Calculated properties

At the r2SCAN+rVV10 on rescaled rev-vdW-DF2 geometries level, Pd in place of one Mo atom 5.0 Å below the Si-terminated tetragonal MoSi2(112) surface (remark: the same calculation in rev-vdW-DF2 missed its lab check on pure metals) shows a substitution energy E$_{sub}$ (Pd on the Mo site, elemental solid reference states) of 1.99 eV. At the ωB97M-V//ωB97X-D3(BJ) level, gas-phase negative ion formation via e⁻ + BCl(OH)$_2$ → B(OH)$_2$ + Cl⁻ (remark: not checked against measurements) shows a thermochemical onset at 0 K of 1.71 eV. At the B2GP-PLYP-D3(BJ)//ωB97X-D3(BJ) level, the gas-phase dissociative ionization e⁻ + SiCl2(OMe) → SiCl2⁺ + OCH3 + 2 e⁻ (remark: not checked against measurements) shows a thermochemical onset at 0 K of 12.60 eV. According to PBE0-D3(BJ)//ωB97X-D3(BJ), the SiH$_2$⁺ + NiPr$_2$ + 2e⁻ channel in electron ionization of gas-phase SiH$_2$(NiPr$_2$) (remark: not checked against measurements) has a thermochemical onset at 0 K of 11.95 eV. According to r2SCAN+rVV10, the reaction N-H* + WF6 → N-WF5* + HF (first ligand exchange) on β-Si3N4(0001) with 6.0 NH2 and 6.0 NH per nm² (1.50 nm² cell) (remark: not checked against measurements; other bonds change too) has an E$_{ads}$ before reaction (negative = bound) of -1.08 eV, a reaction energy ΔE, separated reactants → separated products of -0.61 eV, a reaction energy from separated reactants to adsorbed products, before desorption of -0.71 eV and an energy cost of desorbing the gaseous product from the surface of 0.10 eV. According to ωB97X-D3(BJ), gaseous MoMe(CO)⁺ (quintet, cation of: carbonyl(methyl)molybdenum) has a net Hirshfeld charge on the Mo atom of 0.83 e, a sum of Hirshfeld atomic charges over the CH3 ligand of -0.03 e, a Hirshfeld fragment charge of CO of 0.20 e, a Hirshfeld spin on Mo of 3.67, a net Hirshfeld spin population (α − β) on Me of 0.08 and a Hirshfeld spin population on the carbonyl ligand of 0.25. According to r²SCAN, an O atom (bonded to 1 In, 1 Ga and 1 Zn; 3.54 Å from the defect) at interstitial H (charge +1; as a hydroxyl; nearest metals Zn at 2.5 Å, Ga at 2.5 Å, Zn at 2.5 Å, Ga at 2.7 Å and Zn at 3.0 Å) in InGaZnO$_4$ in a low-density amorphous state at 5.53 g/cm³ (remark: not checked against measurements; a learned potential made the glass; without the cell's charged background, about 0.2 eV higher per unit of positive charge; with the core hole its sign may differ) has an initial-state O 1s core-level binding energy shift relative to the O average in the defect-free film of 0.06 eV and an initial-state O 1s core-level shift (CLS) from the same atom's binding energy in the pristine structure of 0.15 eV. According to r2SCAN-D4/SMD//B3LYP-D4, Si–N hydrolysis (cluster: Si(NH$_2$)$_3$-N(CH$_3$)SiH$_3$, model for: SiCN, reagent and solvent: water) (model with 3 extra explicit waters, reacting associatively in pure water) (remark: this method missed its lab check; probably overstates the barrier, as another protonated group would leave first; ωB97M-V's Si-N barriers are far below those from measured etch rates) has a ΔG‡ at 25 °C (maximum rise in G from the reactants or any prior on- or off-path minimum) of 94.9 kJ mol⁻¹ and a log10 k (Eyring, per bond, k in s⁻¹, 25 °C, pure water) of -3.8. According to r2SCAN+rVV10, V_O near the interface of amorphous HfO$_2$ deposited on monolayer WSe$_2$ (2.0 Å into the amorphous HfO2 from interface 1, total charge +1, reaction: H in the O vacancy → the vacancy + H on a nearby anion) (remark: one path at one site in one model; not checked against measurements) has a forward reaction barrier of 2.70 eV, a reverse reaction barrier of 0.41 eV and a reaction energy, ΔE of 2.29 eV. According to vdW-DF2, ClF$_3$ on O-terminated TiN(111), with 1 ML O in the next-layer N sites and 1/3 of the O atoms capped by H (coverage 1.08 per nm², reacted: split into Cl (on Ti), 2 × F (on Ti) and HF (with H from the surface, unbound), 3 Cl-F bonds opened) (remark: not checked against measurements; an idealized termination) has a reactive adsorption energy E$_{ads}$ vs. gas-phase adsorbate (more negative = stronger binding) of -11.03 eV. According to LDA, Sn-substituted Pbca Hf$_{0.5}$Zr$_{0.5}$O$_2$ (antipolar orthorhombic), Sn/(all cations) = 37.5% (fully relaxed, single Sn$_{12}$Hf$_{10}$Zr$_{10}$O$_{64}$ SQS) (remark: not checked against measurements; the monoclinic phase is strongly distorted) has a relative energy (monoclinic phase = 0) of 26.5 meV per formula unit. At the transition-state theory on optB88-vdW//r2SCAN+rVV10 (no better than guessing on published processes) level, the initial uptake of tetrakis(tert-butoxo)hafnium after the inhibitor 3-hexyne (100 Pa; a full layer wherever it stays) on bare Cu(111) versus amorphous Si3N4 with 4.3 NH2 and 4.3 NH per nm² (precursor at 10 Pa) (remark: r2SCAN+rVV10 missed its lab check on sticking probabilities; first steps on ideal surfaces, not a film's selectivity; one patch of a glass that a learned potential made; the limits are for a further step that takes 1 s or no time; the slab has a lower form; this approach missed its lab check on selectivity; uptake on Cu(111) is rough) shows a lower bound on the uptake rate on Cu(111) relative to that on Si$_3$N$_4$ at 250 °C, as log10 of -3.7, a lower bound on the uptake rate on Cu(111) relative to that on Si$_3$N$_4$ at 350 °C, as log10 of -4.7, an upper end of the range of log10(rate on Cu(111) / rate on Si$_3$N$_4$) for uptake at 250 °C of -0.7 and an upper end of the range of log10(rate on Cu(111) / rate on Si$_3$N$_4$) for uptake at 350 °C of -0.3. According to r²SCAN, an In atom (bonded to 6 O; 2.81 Å from the defect) at interstitial H (charge +1; as a hydroxyl; nearest metals Zn at 2.4 Å, Zn at 2.6 Å, In at 2.6 Å, In at 2.8 Å and In at 3.0 Å) in amorphous In-Zn oxide (In:Zn = 1:1) (remark: not checked against measurements; a learned potential made the glass; without the cell's charged background, about 0.2 eV higher per unit of positive charge; with the core hole its sign may differ) has an initial-state In 1s core-level binding energy shift relative to the In average in the defect-free film of 0.34 eV and an initial-state In 1s core-level shift (CLS) from the same atom's binding energy in the pristine structure of 0.22 eV. According to B2GP-PLYP-D3(BJ)//ωB97X-D3(BJ), the gas-phase dissociative ionization e⁻ + Hf(OtBu)3 → Hf(OtBu)2 + OtBu⁺ (rearranged) + 2 e⁻ (remark: not checked against measurements) has a thermochemical onset at 0 K of 10.86 eV. At the transition-state theory on rev-vdW-DF2//r2SCAN+rVV10 level, HfCl4 adsorbed on a full inhibitor layer of bis(dimethylamino)dimethylsilane (bound by SiMe2(NMe2)2 → SiC4H12N* + C2H6N*; 1.3 per nm²), less one molecule per cell, on bare W(110) surface (1.48 nm² surface unit cell) (remark: not checked against measurements; with estimated vibrations) shows an Arrhenius activation energy of molecular desorption at 250 °C of 2.52 eV, a log10 k$_{des}$ (k$_{des}$ in s⁻¹) for desorption of the intact molecule at 150 °C of -11.7, a log10 k$_{des}$ (k$_{des}$ in s⁻¹) for desorption of the intact molecule at 250 °C of -5.9 and a log10 k$_{des}$ (k$_{des}$ in s⁻¹) for desorption of the intact molecule at 350 °C of -2.1. At the r2SCAN+rVV10 level, the reaction H(g) + CH3* → CH4(g) (abstraction by a radical) at a surface C atom at a step's edge on 4H-polytype SiC, (0001) surface with bilayer steps, remaining dangling bonds terminated by H (C-H at a neighbouring site, 2.62 nm² periodic surface cell) shows a change in zero-point energy from the separated reactants to the separated products of 0.14 eV. According to LAK on r2SCAN geometries, an O atom (bonded to 1 In, 1 Ga and 1 Zn; 2.90 Å from the defect) at an O vacancy holding one H (charge -1; as H on metal; the missing O was bonded to 3 In; nearest metals In at 1.5 Å, In at 2.2 Å, Ga at 2.5 Å, In at 2.7 Å and In at 3.5 Å) in amorphous indium gallium zinc oxide with an atomic ratio of In:Ga:Zn = 3:1:2 (remark: such values missed their lab check; a learned potential made the glass; it may ionize in a larger cell; metals trap two of the electrons, and in HSE06 such forms are almost never as stable as charge +1; includes a lasting rearrangement of the glass) has a ¹⁷O quadrupole coupling constant (C_Q) of 3.44 MHz. According to r2SCAN+rVV10, GaMe3 adsorbed on Ge(100)-(2×1), with one Cl on each dimer atom (coverage 0.78 per nm², reacted: split into GaC2H6Cl (with Cl from the surface, unbound) and CH3 (on Ge), 1 Ga-C bond opened) (remark: not checked against measurements; other products may be lower) has a reactive adsorption energy E$_{ads}$ vs. gas-phase adsorbate (more negative = stronger binding) of -1.51 eV. According to r2SCAN+rVV10, the etch step CH2F2(g) → CH2F (on 1 O) + F (on 1 Zr) (CH2F2 breaking its C-F bond) on bare monoclinic ZrO$_2$($\bar{1}$11) slab (1.33 nm² supercell) has an outward dipole moment of the cell with the products adsorbed, relative to the unreacted surface of -0.16 e Å. At the transition-state theory on optB88-vdW//r2SCAN+rVV10 level, dicarbonyl(methylcyclopentadienyl)(nitrosyl)molybdenum adsorbed on a full inhibitor layer of (dimethylamino)trimethylsilane (bound by SiMe3(NMe2) + H* → SiC3H9* + C2H7N; 2.7 per nm²) on amorphous Al$_2$O$_3$ film surface with an areal OH density of 7.2/nm² (at a gas pressure of 10 Pa, in a 1.11 nm² simulation cell) (remark: not checked against measurements; one patch of a glass that a learned potential made; the slab has a lower form; with estimated vibrations) shows a log10(equilibrium coverage) of the molecularly adsorbed species at 250 °C, as a fraction of sites and with reactions neglected of -5.8. According to RPBE + Boltzmann transport with electron-phonon scattering, Sn$_2$Ir [#225] (remark: the same calculation in r2SCAN missed its lab check) has an intrinsic (phonon-limited) resistivity ρ at 295 K of 18.5 μΩ-cm and an electron mean free path λ at 295 K, from the ρλ product and the phonon-limited resistivity of 6.48 nm. According to r²SCAN, SnCuNi$_2$ [#225] (after r2SCAN structural relaxation) (remark: the lattice has imaginary phonons at 295 K in one or more functionals) has a ρλ at constant λ of 7.10 ×10⁻¹⁶ Ω m². At the r2SCAN with HSE06 band edges level, an interstitial C atom ($\mathrm{C_{i}}$) in GaP (remark: a lower state may be missing; a charge may not be stable) shows a transition level ε(-1/-2) measured from the VBM of 2.21 eV and a transition level ε(-1/-2) measured down from the CBM of 0.05 eV. At the rev-vdW-DF2 level, PF$_3$ on Al/Ir-terminated IrAl(110) (remark: this method missed its lab check) shows an energy of adsorption (negative = exothermic) of -1.98 eV and an E$_f$ [HF(g)/PH$_3$(g)/H$_2$(g) reference] of -3.38 eV.